First-principles data

monoclinic ordered W0.5Mo0.5Se2 (Pm, No. 6), 2D sheet, 4 layers by r²SCAN+rVV10 (remark: doubtful) → electron affinity 4.15 eV